First-principles data

With HSE06, we obtain for Ac2GaN3 (C2/c) a calculated bandgap of 2.69 eV.